Calculated properties

the Boltzmann equation for a metal (on r2SCAN's electron-phonon coupling, with PBEsol's spin-orbit correction) run on TaBe3 (space group R-3m, #166), spin-orbit: if heavy finished: phonon-limited resistivity at 300 K in r2SCAN, with any correction for spin-orbit coupling = 22.96 μΩ cm, phonon-limited resistivity at 300 K along the best direction in r2SCAN, with any correction for spin-orbit coupling = 21.06 μΩ cm, ratio of the highest to the lowest resistivity by direction in r2SCAN, with any correction for spin-orbit coupling = 1.33, mean free path of electrons at 300 K in r2SCAN, with any correction for spin-orbit coupling = 8.9 nm, Drude lifetime of the electrons at 300 K in r2SCAN, with any correction for spin-orbit coupling = 17.5 fs, resistivity at 300 K of a square wire 8 nm wide in r2SCAN, with any correction for spin-orbit coupling = 40.9 μΩ cm
phonons alone in r2SCAN, at 300 K run on Rb4O (space group Cmmm, #65), spin-orbit: if heavy (remark: relaxed again to an a axis 11% longer than its try's) finished: phonon-limited resistivity at 300 K in r2SCAN, with any correction for spin-orbit coupling = 16.78 μΩ cm, mean free path of electrons at 300 K in r2SCAN, with any correction for spin-orbit coupling = 24.6 nm
phonons alone in r2SCAN, at 300 K run on ScGeSi (space group Cmcm, #63), spin-orbit: if heavy finished: phonon-limited resistivity at 300 K in r2SCAN, with any correction for spin-orbit coupling = 21.73 μΩ cm, mean free path of electrons at 300 K in r2SCAN, with any correction for spin-orbit coupling = 6.1 nm
phonons alone in r2SCAN, at 300 K run on ZnGa3As4 (space group I-42m, #121), spin-orbit: if heavy finished: phonon-limited resistivity at 300 K in r2SCAN, with any correction for spin-orbit coupling = 26.69 μΩ cm, mean free path of electrons at 300 K in r2SCAN, with any correction for spin-orbit coupling = 9.6 nm
phonons alone in r2SCAN, at 300 K run on Zr3Be4Se (space group P-6m2, #187), spin-orbit: if heavy finished: phonon-limited resistivity at 300 K in r2SCAN, with any correction for spin-orbit coupling = 37.06 μΩ cm, mean free path of electrons at 300 K in r2SCAN, with any correction for spin-orbit coupling = 7.9 nm
phonons alone in r2SCAN, at 300 K run on Ni2B (space group I4/mcm, #140), spin-orbit: if heavy finished: phonon-limited resistivity at 300 K in r2SCAN, with any correction for spin-orbit coupling = 8.13 μΩ cm, mean free path of electrons at 300 K in r2SCAN, with any correction for spin-orbit coupling = 10.8 nm
phonons alone in r2SCAN, at 300 K run on Ni3Ga2Al (space group P6/mmm, #191), spin-orbit: if heavy finished: phonon-limited resistivity at 300 K in r2SCAN, with any correction for spin-orbit coupling = 6.96 μΩ cm, mean free path of electrons at 300 K in r2SCAN, with any correction for spin-orbit coupling = 16.7 nm
the Boltzmann equation for a metal (on r2SCAN's electron-phonon coupling, with PBEsol's spin-orbit correction) run on LuPd2Ag2 (space group C2/m), spin-orbit: if heavy finished: phonon-limited resistivity at 300 K in r2SCAN, with any correction for spin-orbit coupling = 10.45 μΩ cm, phonon-limited resistivity at 300 K along the best direction = 9.98 μΩ cm, ratio of the highest to the lowest resistivity by direction = 1.15, mean free path of electrons at 300 K in r2SCAN, with any correction for spin-orbit coupling = 12.9 nm, Drude lifetime of the electrons at 300 K in r2SCAN, with any correction for spin-orbit coupling = 17.1 fs, resistivity at 300 K of a square wire 8 nm wide in r2SCAN, with any correction for spin-orbit coupling = 22.3 μΩ cm
the Boltzmann equation for a metal (on r2SCAN's electron-phonon coupling, with PBEsol's spin-orbit correction) run on RbAuZn (space group P-3m1), spin-orbit: if heavy finished: phonon-limited resistivity at 300 K in r2SCAN, with any correction for spin-orbit coupling = 37.63 μΩ cm, phonon-limited resistivity at 300 K along the best direction = 25.25 μΩ cm, ratio of the highest to the lowest resistivity by direction = 75.55, mean free path of electrons at 300 K in r2SCAN, with any correction for spin-orbit coupling = 7.9 nm, Drude lifetime of the electrons at 300 K in r2SCAN, with any correction for spin-orbit coupling = 8.4 fs, resistivity at 300 K of a square wire 8 nm wide in r2SCAN, with any correction for spin-orbit coupling = 39.4 μΩ cm
phonons alone in r2SCAN, at 300 K run on LiAg3 (space group Pm-3m, #221), spin-orbit: if heavy finished: phonon-limited resistivity at 300 K in r2SCAN, with any correction for spin-orbit coupling = 3.24 μΩ cm, mean free path of electrons at 300 K in r2SCAN, with any correction for spin-orbit coupling = 28.2 nm
the Boltzmann equation for a metal (on r2SCAN's electron-phonon coupling, with PBEsol's spin-orbit correction) run on Pt5AlTe2 (space group I4/mmm, #139), spin-orbit: if heavy finished: phonon-limited resistivity at 300 K in r2SCAN, with any correction for spin-orbit coupling = 78.52 μΩ cm, phonon-limited resistivity at 300 K along the best direction = 59.92 μΩ cm, ratio of the highest to the lowest resistivity by direction = 3.45, mean free path of electrons at 300 K in r2SCAN, with any correction for spin-orbit coupling = 4.1 nm, Drude lifetime of the electrons at 300 K in r2SCAN, with any correction for spin-orbit coupling = 10.3 fs, resistivity at 300 K of a square wire 8 nm wide in r2SCAN, with any correction for spin-orbit coupling = 73.2 μΩ cm
phonons alone in r2SCAN, at 300 K run on Sc3Zr2N5 (space group C2/m, #12), spin-orbit: if heavy finished: phonon-limited resistivity at 300 K in r2SCAN, with any correction for spin-orbit coupling = 12.39 μΩ cm, mean free path of electrons at 300 K in r2SCAN, with any correction for spin-orbit coupling = 11.5 nm